Computed values

clean monoclinic HfO2(-111) slab, surface Hf atom (bonded to 6 O, and to N of the adsorbate; 0.8 Å below the adsorbate-free surface's top heavy atom; one of 2 alike) beside intact adsorbed Zr(NMe2)4, coverage 0.76 per nm² / PBEsol ΔSCF on r2SCAN+rVV10 geometries (remark: its lab check passed, but had no case like this; less sure for a transition metal in a compound) / Hf 4f7/2 binding energy shift relative to the substrate peak: -0.22 eV